Simulation summary

At the DFT (PBEsol) level, the polar Pca2₁ phase of ZrO<sub>2</sub> with 6.25 cat.% Al and H on 3.12% of anion sites (zero stress, single Zr<sub>30</sub>Al<sub>2</sub>O<sub>62</sub>H<sub>2</sub> SQS, homogeneous polarization switching via Pbcm, O ions crossing the cation planes) (remark: the same calculation in r2SCAN+rVV10 missed its lab check; real films switch at far lower fields) shows an ideal coercive field from the steepest point of the switching energy profile, forward of 14.1 MV/cm and a homogeneous-switching coercive field from the path's steepest slope, backward of 13.3 MV/cm.
According to rev-vdW-DF2, the dissociation of Rh(cyclo[C(CHCH<sub>3</sub>)CHCHCHCH])(CHD)* into Rh(CHD)* and cyclo[C(CHCH<sub>3</sub>)CHCHCHCH]* on the Rh(100) surface (chd: 1,3-cyclohexadiene) (remark: this method puts whole depositions too far uphill; a bond is so stretched that an adsorbate may be little more than its pieces; an adsorbate's ring lies on the surface, and has nearly left its metal) has a reaction energy for separately adsorbed reactants and products of -0.14 eV.
According to r2SCAN + harmonic transition-state theory, Br<sub>i</sub> diffusion in IrSi (Pnma) (Br on the Si site with that atom kicked out in the ground state, along the fastest diffusion direction, [010], HBr and H<sub>2</sub> at 1 bar each, assuming a dilute solution and no compound formation) (remark: not checked against measurements; the lowest interstitial has a host atom off its site, which may take a high barrier to reach; the small cell strains the interstitial, raising its energy; the small cell strains the saddle, raising its energy) has a log10 P (permeability in atoms/m/s, T = 100 °C) of -90.1, a log10 P (permeability in atoms/m/s, T = 400 °C) of -42.4 and a log10 P (permeability in atoms/m/s, T = 800 °C) of -20.2.
At the harmonic transition-state theory on RPBE//rev-vdW-DF2 level, the reaction Ni(cyclo[CCHCHCHCH])(Cp)* → Ni(Cp)* + cyclo[CCHCHCHCH]* on Ni(111) (remark: an adsorbate's ring lies on the surface, and has nearly left its metal; no saddle, and the path may rise further) shows a log10 of the forward rate constant in s⁻¹ at 200 °C of 0.1, a log10 of the forward rate constant in s⁻¹ at 300 °C of 2.3 and a log10 of the forward rate constant in s⁻¹ at 400 °C of 3.8.
According to RPBE, an ordered alloy with Rh on 1 of 16 Mo sites in Mo (Im-3m) (neutral Mo15Rh cell of symmetry Pm-3m) has a mean lattice parameter ⟨a⟩ (host-cell basis) of 3.171 angstrom.
At the DFT (PBEsol) level, Ruddlesden-Popper Sr5Zr4O13 (stress-free) (remark: not checked against measurements) shows a ΔE vs. 4 SrZrO<sub>3</sub> (perovskite) + 1 SrO (rock salt) of 69.8 meV per formula unit.
At the G0W0@ωB97X-D3(BJ)//ωB97X-D3(BJ) level, gaseous SiBr2I (name: dibromoiodosilyl radical) (remark: not checked against measurements) shows an IE of occupied level 13, numbered from the top with degenerate levels merged of 21.8 eV, an IE of occupied level 14, numbered from the top with degenerate levels merged of 24.5 eV and an IE of occupied level 15, numbered from the top with degenerate levels merged of 25.0 eV.
According to HSE06 ΔSCF on r2SCAN+rVV10 geometries, an N atom (in C12H31MoN4; bonded to C and Mo; one of 2 alike) of reacted Mo(NtBu)2(NMe2)2 (turned into C12H31MoN4 (with H from the slab, on O)) on OH- and H-passivated Si(100)-2×1 (one of each per dimer, OH lining one side of the row and H the other) (0.42 nm⁻² coverage) (remark: not checked against measurements; the surface is metastable, as it has a lower form; other products may be lower; less sure, as electrons probably drifted into a level that the hole pulls down) has a core-level N 1s binding-energy shift (relative to N bonded to C and Mo in gaseous Mo(NtBu)2(NMe2)2) of -0.39 eV.
According to RPBE//rev-vdW-DF2, the conversion of adsorbed Ir(acac)(CO)<sub>2</sub> into Ir(CH<sub>3</sub>C(O)CC(CH<sub>3</sub>)O)(CO)<sub>2</sub>* and H* on Ir(111) pre-covered with 5.0 C<sub>2</sub>H<sub>5</sub> species nm⁻² (1.61 nm² cell, acac: acetylacetonate) (remark: the barrier may be too low, as DFT didn't follow the whole path; DFT didn't follow the whole path) has an apparent activation barrier, referenced to the gas-phase reactant of 3.60 eV.
According to HSE06 hybrid DFT, Ir on Si's site in 4H-SiC (P63mc) (4H polytype, charge -2, spin 3/2, on the hexagonal site of Si, about C3v symmetry) has a total spin population on the C atoms of 1.08 electrons, a total spin population on the Ir atoms of 1.29 electrons and a total spin population on the Si atoms of 0.63 electrons.
According to ωB97M-V without VV10//ωB97X-D3(BJ), gaseous CrO2(OH)(OiPr) (name: hydroxo(isopropoxo)dioxochromium) (remark: not checked against measurements) has an electronic contribution to the mean static polarizability of 13.0 Å^3.
According to HSE06 hybrid DFT, the Mg<sub>Al</sub>–Si<sub>Al</sub> center in θ-Al<sub>2</sub>O<sub>3</sub> (C2/m) (charge +1, spin 1/2, on the Al site with 4 O at a mean 1.77 Å and the Al site with 6 O at a mean 1.93 Å, about C1 symmetry, nucleus: Al with 4 O at 1.73 to 1.83 Å, 1.83 Å from the atom with the most spin) (remark: HSE06, which gave the structure, may spread the hole too far) has a ²⁷Al nuclear quadrupole coupling constant (NQCC) of 10.8 MHz, an EFG asymmetry parameter η of 0.23, a Voronoi spin population of the atom of -0.004 electrons, a s contribution to the site's PAW-sphere spin magnetisation of -0.003 electrons, an integrated p spin density inside the atomic PAW sphere of -0.005 electrons and a d-orbital spin population in the atom's PAW sphere of 0.001 electrons.
At the RPBE//rev-vdW-DF2 level, the reaction SiH3N(CH3)2* → SiH2N(CH3)2* + H* on Ni/Si-terminated NiSi(111) precovered with 1.9 Me-amd per nm² (1.54 nm² cell, Me-amd: N,N'-dimethylacetamidinate) (remark: the layer rearranges into a higher form than its reference, and a lower one may exist; an adsorbed state may be short-lived; the search may have missed a lower arrangement of the layer; the reactant is unbound in this method, so this means little) shows a transition-state energy relative to the adsorbed reactant of 0.32 eV.
According to harmonic transition-state theory on RPBE//rev-vdW-DF2, SiH<sub>4</sub>* dissociation into SiH<sub>3</sub>* + H* on the Ru(10-15) surface at an acac coverage of 1.8 nm⁻² (1.69 nm² cell, acac: acetylacetonate) (remark: an adsorbed state may be short-lived; it may split as it lands) has a log10 of the forward rate constant in s⁻¹ at 200 °C of 12.9, a log10 of the forward rate constant in s⁻¹ at 300 °C of 12.9 and a log10 of the forward rate constant in s⁻¹ at 400 °C of 12.9.
According to r2SCAN on HSE06 geometries, Zn on Ga's site next to a vacancy of O in InGaZnO4 (P2/m) (Ga and Zn ordered in rows, charge 0, spin 1/2, on the O site with 2 Ga and 2 Zn at a mean 1.99 Å, about Cs symmetry, nucleus: In with 6 O at 2.15 to 2.21 Å, 3.57 Å from the atom with the most spin, mean of 2 alike) (remark: this charge is never the stable one; the isotropic part lacks core polarization) has an indium-115 isotropic HFC constant of 72.3 MHz and an anisotropic ¹¹⁵In hyperfine interaction constant b (A∥ = a + 2b) of 0.96 MHz.
At the r2SCAN ΔSCF level, a Zn atom (neighbours O at 1.95, 1.96, 1.98 and 1.99 Å; nearest metal Zn at 2.81 Å; 2.31 Å from the defect) at interstitial H (charge +1; as a hydroxyl; nearest metals Zn at 2.3 Å, Zn at 2.4 Å, Zn at 2.6 Å, Zn at 2.6 Å and Zn at 2.6 Å) in amorphous indium zinc oxide with an atomic In:Zn ratio of 1:2 (remark: not checked against measurements; a learned potential made the glass; without the cell's charged background, about 0.2 eV higher per unit of positive charge) shows a Zn 2p BE shift vs. mean Zn BE of the defect-free film of 0.52 eV.
According to B3LYP-D4/C-PCM with no outer waters, aqueous [Fe(C6H5O7)(OH)(H2O)2]²⁻ (octahedral, quintet, ligand bound by 1 alcohol OH and 2 carboxyl O, protonated at coordinated alcohol O; ligand, in any protonation state: citrate) has a highest harmonic vibrational frequency of 3838 cm-1.
At the HSE06 hybrid DFT level, the polar Pca2₁ phase of ZrO<sub>2</sub> with 3.12 cat.% Y and Cl on 1.56% of anion sites (unstressed, one Zr<sub>31</sub>YO<sub>63</sub>Cl special quasi-random structure, single-domain, long axis labelled 1, positive 3 along the polarization relative to the fluorite parent phase) (remark: not checked against measurements) shows an e<sub>33</sub> of -1.50 C/m², an e<sub>31</sub> of -2.12 C/m², an e<sub>32</sub> of -1.84 C/m², an e<sub>15</sub> of -0.37 C/m² and an e<sub>24</sub> of 0.59 C/m².
According to r2SCAN+rVV10 on rev-vdW-DF2 geometries, an ordered monolayer of the carboxylic acid C9H18O2 (R-COOH → RCOO* + ½ H2, R = octyl) on uncoated RuAl(110) substrate (packing density 3.99 molecules/nm², 1 per supercell) (remark: this kind of calculation missed its lab check; r2SCAN+rVV10's magnetism here may be an artefact; such changes were mostly too negative) has a work function change upon coating of -1.51 eV.
According to rev-vdW-DF2 with spin-orbit coupling, an antiparallel bilayer of boron phosphide in Ab Ba stacking (stacking order: bottom → top, anions: uppercase) (remark: not checked against measurements) has a vacuum-aligned VBM (upper-side vacuum as zero, at 0.94 of the Γ-to-K path) of -5.288 eV, a contribution of layer 1 from the bottom to the valence band maximum of 50 %, a contribution of layer 2 from the bottom to the valence band maximum of 50 %, a conduction band minimum relative to the vacuum above (at 0.82 of the way from M to K) of -4.393 eV, a wavefunction weight on layer 1 from the bottom at the conduction band edge E<sub>c</sub> of 50 % and a wavefunction weight on layer 2 from the bottom at the conduction band edge E<sub>c</sub> of 50 %.
According to HISS + transition-state theory with a kT/h prefactor, a Si dangling bond back-bonded to three Si atoms near the SiO<sub>2</sub>/Si(001) interface (model 3) (0.8 Å into the Si from interface 2, total charge 0, reaction: Si• + HCl → Si-Cl + H) (remark: one path at one site in one model; the released atom ends up bonded, not free; may include a change elsewhere in the stack; not checked against measurements) has a log10(k<sub>rev</sub>/s⁻¹) with zero-point energy correction at 125 °C of -1.2 and a log10(k<sub>rev</sub>/s⁻¹) with zero-point energy correction at 400 °C of 4.8.
At the r2SCAN+rVV10 level, a surface O atom (bonded to H and Zn, and to Zn of the adsorbate; 0.6 Å above the adsorbate-free surface's top heavy atom) beside the adsorbed product of the step O-H* + ZnMe2 → O-ZnMe* + CH4 on ZnO(0001) (wurtzite, hydroxylated, 5.6 bridging OH/nm²) (0.92 nm⁻² coverage) (remark: the slab has an unscreened polarization field; the product may have lower forms) shows an interatomic distance between bonded O and H atoms of 0.96 angstrom, an interatomic distance between bonded O and Zn atoms of 1.97 angstrom and a d(O–Zn_ads) of 2.04 angstrom.
At the r2SCAN meta-GGA level, NiSi<sub>2</sub> (Fm-3m) (fluorite structure, uniaxial tension along [111], all other stress components relaxed) (remark: past the first instability in r2SCAN) shows a volumetric strain at a tensile strain of 27.5% of 13.5 %, a volumetric strain at a tensile strain of 30% of 14.1 % and a volumetric strain at a tensile strain of 32.5% of 14.2 %.
At the DFT (PBEsol) level, the band of the rock of CH3 bonded to Al (5 modes per cell) at the reacting site after the step O-SiMe3* + Al2Me6 → O-Al2Me5* + SiMe4 (earlier: SiMe3(NMe2) binds at O-H and loses NMe2 as HNMe2) on hydroxylated (101) face of α-cristobalite SiO<sub>2</sub> with 4.9 OH nm⁻² present as single silanols (cell area 1.6 nm²) (remark: such values missed their lab check in r2SCAN+rVV10; the product may have lower forms; less sure, as it couples to atoms that were held) shows a mean harmonic wavenumber weighted by IR intensity of 606 cm-1.
According to DD-PBE0 on HSE06 geometries, a Pb<sub>Zr</sub> center in monoclinic ZrO<sub>2</sub> (P2<sub>1</sub>/c) (charge +1, spin 1/2, about C1 symmetry, nucleus: Zr with 7 O at 2.06 to 2.28 Å, 2.13 Å from the atom with the most spin) (remark: the isotropic part is numerically unsure by about 3 MHz; the isotropic part lacks core polarization) has an a<sub>iso</sub>(⁹¹Zr) of 7.70 MHz.
At the r2SCAN meta-GGA level, a Ga atom (bonded to 5 O; 3.97 Å from the defect) at an O vacancy holding two H (charge 0; as two H on metals; the missing O was bonded to 2 Ga and 1 Zn; nearest metals Zn at 1.7 Å, Ga at 1.9 Å, Ga at 2.1 Å, Ga at 3.1 Å and Zn at 3.3 Å) in amorphous mixed oxide of indium, gallium and zinc in the atomic proportions 1:2:1 (remark: not checked against measurements; a learned potential made the glass; with the core hole its sign may differ) shows an initial-state Ga 1s binding energy relative to the average for gallium in the defect-free film of -0.04 eV and an initial-state contribution to the Ga 1s binding energy shift, referenced to the same atom with no defect present of -0.06 eV.
According to r2SCAN+rVV10, P42/nmc-phase Hf<sub>0.5</sub>Zr<sub>0.5</sub>O<sub>2</sub> whose cation sites are 12.5% La and whose O sites are 3.12% vacant, the vacancies compensating the dopant (film constrained in plane to the (001) net of the polar phase, biaxially strained by +2%, own lowest-energy orientation, alloy modeled by one Hf<sub>14</sub>Zr<sub>14</sub>La<sub>4</sub>O<sub>62</sub> SQS) (remark: this method missed its lab check; the polar phase is strongly distorted; the tetragonal cell is distorted, and is tetragonal only on average) has a total energy difference with respect to the Pca2_1 ferroelectric film of 0.0 meV per formula unit.
At the PBE0-D3(BJ)/SMD//B3LYP-D4 level, the aqueous cleavage of the Si-O bond of Si(OH)3-OAs(OH)2 (a cluster model of arsenic-doped oxide) by OH⁻ with N(CH3)4⁺ (3 further explicit waters, etchant at 1 mol/L, its parts already together, associative path) (remark: this method missed its lab check) shows a reactant-complex free energy at 25 °C, referenced to the free reactants of -29.1 kJ/mol, a free energy of TS1 (Si–O formation with H transfer) relative to the isolated reactants at 25 °C of 18.6 kJ/mol, a Gibbs energy of the addition intermediate at 25 °C measured from the isolated reactants of 6.0 kJ/mol, a Gibbs energy at 25 °C of the second transition state, where the silicon–oxygen bond breaks, referenced to infinitely separated reactants of 16.8 kJ/mol and a free energy of the product complex with respect to the isolated reactants at 25 °C of -25.5 kJ/mol.
At the r2SCAN+rVV10 level, the reaction AlMe3 → AlMe2* + Me* (dissociative adsorption) on Nb(110) surface, no adsorbates or surface termination groups (1.23 nm² surface cell) shows a TS bond length of the Al–C bond that is cleaved of 2.65 angstrom and a lower bound on the imaginary frequency of the transition state of 214 cm-1.
At the r2SCAN ΔSCF on r2SCAN+rVV10 geometries level, an N atom (in C2H5N; bonded to 2 C, and to 2 W of the surface) of the adsorbed product of the step NMe2* → MeN=CH2* + H* (earlier: NMe2 is adsorbed alone) on adsorbate-free W (110) facet (0.88 nm⁻² coverage) (remark: not checked against measurements; the product may have lower forms) shows a core-level N 1s binding-energy shift (relative to N bonded to H and 2 C in gaseous HNMe2, after adding the adsorbate-free surface's work function) of -1.37 eV, an initial-state part of the N 1s shift (relative to N bonded to H and 2 C in gaseous HNMe2, after adding the adsorbate-free surface's work function) of 2.50 eV and a final-state (screening) part of the N 1s shift (relative to N bonded to H and 2 C in gaseous HNMe2, after adding the adsorbate-free surface's work function) of -3.87 eV.
At the r2SCAN meta-GGA level, Ru substituted on the Al sublattice at the Al-terminated θ-CuAl<sub>2</sub>(001) ‖ O-terminated α-quartz SiO<sub>2</sub>(0001) coincidence interface (substitutional solute on the Al sublattice at 2.2 Å from the interfacial plane, 1.08 nm² per solute, 3:5 supercell matching, rotation 15°, in-plane strain in SiO<sub>2</sub> of 3.5% and -0.4%) (remark: not checked against measurements; an idealized interface, with no sites tried inside the SiO2; the partner has distorted; may depend strongly on the coverage; an atom of the other material was displaced; the solute relaxes over 1 Å off that site) shows a solute binding energy relative to a substitutional site in bulk CuAl<sub>2</sub>, negative if bound of -1.12 eV.
According to r2SCAN+rVV10//rev-vdW-DF2, SiF<sub>3</sub>N(CH<sub>3</sub>)<sub>2</sub> adsorbate on Si-terminated RhSi(011) with the MnP structure (lattice axes b < a < c) (remark: the same calculation in rev-vdW-DF2 missed its lab check on binding energies) has a harmonic free energy of adsorption at 10 Pa and 200 °C of 0.29 eV.